First-principles data

Crystal  Symmetry  Functional  Remark  Formation energy [eV/atom]
cubic RbKS  F-43m  GGA-PBEsol  -  -1.06
tetragonal Al2PSb  I-42d  PET-MAD-S 1.6 (machine-learned potential)  -  -0.45
Ca4TeSBr2  P2/m  GGA-PBEsol  -  -1.69
trigonal LaScNi2Al2  P-3m1  GGA-PBEsol  -  -0.50
tetragonal AlB3N4  P-4m2  optB86b-vdW  -  -1.21
Mg3ZnO4  R-3m  RPA@r²SCAN  -  -2.71
hexagonal ZrGa2  P6/mmm  RPA@r²SCAN  -  -0.54
orthorhombic ZrV2CN2  Imm2  r²SCAN  -  -1.12
KCaBN2  I-4m2  LDA  -  -0.88
Cd3In3Bi3SeS2  Cm  LDA  -  -0.23
rhombohedral LaScP2  R-3m  r²SCAN  -  -1.70
triclinic CdGaAlSSe3  P1  PET-MAD-S 1.6+D3(BJ) (machine-learned potential)  -  -0.91
Mo6PtAg  Pm-3  HSE  doubtful: it includes the strain energy of another functional's geometry  0.21
K2Li4BiAs  Pmm2  rSCAN  -  -0.64
tetragonal CsBiF4  P4/mmm  SevenNet-l3i5 (machine-learned potential)  -  -2.60
triclinic NaCuHgSnSSe3  P1  r²SCAN  -  -0.54
Sr4AsBiO  I4mm  HSE  -  -1.67
orthorhombic HfNbWAl9  Fmm2  PET-OMAD-S (machine-learned potential)  -  -0.30
orthorhombic RbKGaF5  Pmmm  PET-MAD-S 1.6 (machine-learned potential)  -  -3.07
trigonal VPtS2Se2  P3m1  r²SCAN+D3(BJ)  -  -0.68
tetragonal YPt2Si2  I4/mmm  GGA-PBEsol  -  -1.09
Mg2Zn2S3Se  R3m  r²SCAN  -  -1.28
orthorhombic TiZnSi  Cmcm  LDA  -  -0.40
orthorhombic Ga6As5Sb  Pmm2  GGA-PBEsol  -  -0.27
tetragonal LaPdGa5  P4/mmm  WC  -  -0.56
La5SbP4  Immm  AM05  doubtful: it includes the strain energy of another functional's geometry  -1.43
trigonal Sc3N2  P-3m1  rSCAN  doubtful: it includes the strain energy of another functional's geometry  -1.79
trigonal TiMoTaSe6  P3m1  rVV10  -  -0.71
trigonal Mg5HgO6  P-3m1  GGA-PBEsol  -  -2.30
monoclinic Cu2Al2SeSTe2  C2  HSE  -  -0.66
hexagonal KAgTe  P63/mmc  HSE  -  -0.78
Rb4IrO4  C2/m  GGA-PBEsol  -  -1.21